Compound & Space group & Case & Theory & Result \\
\hline
LaGaSe₂ & Pmn2₁ & - & TPSS & hole mass (harmonic mean over directions) 0.349 m_e; median energy of the optical transitions 3.735 eV \\
MnSeTe & - & sheet, two layers, turned 180°, Se over Se & HSE & density of states within about 0.2 eV of the Fermi level 0.263 states/eV per atom; spin polarisation near the Fermi level 75.52 %; largest spin moment on one atom 3.910 μB \\
ZnCdSb₂P₂ & Pm & 1:1 superlattice & LDA & energy of formation 0.22 eV per atom \\
HfIrSi & Pnma & - & PET-OMAD-S (machine-learned potential) & bulk modulus 202 GPa \\
ZrSeHI & - & nanosheet, two monolayers in the same orientation, selenium above hydrogen & HSE06+D3 & computed band gap 0.90 eV \\
TiCo₂CuAlGa & Pmc2₁ & 2:2 superlattice & r²SCAN & density 7.297 g/cm³; mean distance to the nearest neighbour 2.473 Å; lattice constant a 2.918 Å; lattice constant b 8.175 Å; lattice constant c 12.44 Å; mean distance from Al to its 14 nearest neighbours 2.691 Å \\
Zr2CN & P4/mmm & 1 + 1 superlattice & GGA-PBEsol & bulk modulus 254 GPa \\
Cd₃Zn₃SeSTe₄ & Pm & 1:1 superlattice & GGA-PBEsol & energy of formation -0.43 eV per atom \\